First-principles data

Crystal	Space group	experimental value	Theory	Result
TiBeGe	P63/mmc	-	r²SCAN	mass per unit volume 5.40 g/cc; formation energy with respect to competing phases 26 meV per atom; cohesive energy 4.58 eV/atom; density of states at the Fermi level 0.22 per eV per atom
Hg2Pt3O8	P63/mmc	-	r²SCAN	mass per unit volume 10.41 g/cc; formation energy with respect to competing phases 83 meV per atom; cohesive energy 3.62 eV/atom
GaOF	Pmn21	-	r²SCAN	mass per unit volume 5.51 g/cc; formation energy with respect to competing phases 36 meV per atom; cohesive energy 4.56 eV/atom
LiZn2	Cmmm	-	r²SCAN	mass per unit volume 5.46 g/cc; formation energy with respect to competing phases 44 meV per atom; cohesive energy 1.66 eV/atom; density of states at the Fermi level 0.22 per eV per atom
alpha-TmAlB4	-	-	r²SCAN	mass per unit volume 6.68 g/cc; formation energy with respect to competing phases -23 meV per atom; density of states at the Fermi level 0.09 per eV per atom
CsCdSb	P63/mmc	-	r2SCAN+rVV10	mass per unit volume 5.12 g/cc; cohesive energy 2.15 eV/atom
La10Dy2Al3Sn	Pm	-	r²SCAN	mass per unit volume 6.51 g/cc; formation energy with respect to competing phases 23 meV per atom; density of states at the Fermi level 1.01 per eV per atom
Sr2Si2I	P63/mmc	-	r2SCAN+rVV10	mass per unit volume 4.21 g/cc; formation energy with respect to competing phases 36 meV per atom; cohesive energy 3.90 eV/atom; density of states at the Fermi level 0.35 per eV per atom
SrCaCu4Ga2	R-3m	-	r2SCAN+rVV10	mass per unit volume 5.54 g/cc; formation energy with respect to competing phases 25 meV per atom; cohesive energy 3.61 eV/atom; density of states at the Fermi level 0.44 per eV per atom
LiSr2Sn3	P6/mmm	-	r2SCAN+rVV10	mass per unit volume 4.94 g/cc; cohesive energy 3.30 eV/atom; density of states at the Fermi level 0.288 per eV per atom
CsCl-type CuBe	-	-	r2SCAN+rVV10	mass per unit volume 6.35 g/cc; formation energy with respect to competing phases -1 meV per atom; cohesive energy 4.12 eV/atom; density of states at the Fermi level 0.23 per eV per atom
InGeTe	R-3m	-	r2SCAN+rVV10	mass per unit volume 5.61 g/cc; formation energy with respect to competing phases 38 meV per atom; cohesive energy 3.32 eV/atom; density of states at the Fermi level 0.01 per eV per atom
Ti3IrC2	P63/mmc	-	r²SCAN	mass per unit volume 8.39 g/cc; formation energy with respect to competing phases 71 meV per atom; cohesive energy 6.97 eV/atom; density of states at the Fermi level 0.37 per eV per atom
GaCl3	C2/m	GaCl3 (phase not stated): density 2.47 g/cm³ (solid)	r2SCAN+D4	mass per unit volume 2.51 g/cc; formation energy with respect to competing phases -154 meV per atom
RbSrBeF5	P3m1	-	r²SCAN	mass per unit volume 3.97 g/cc; formation energy with respect to competing phases 88 meV per atom; cohesive energy 4.97 eV/atom
La2GaI2	P-3m1	-	r2SCAN+rVV10	mass per unit volume 5.39 g/cc; cohesive energy 4.10 eV/atom; density of states at the Fermi level 0.462 per eV per atom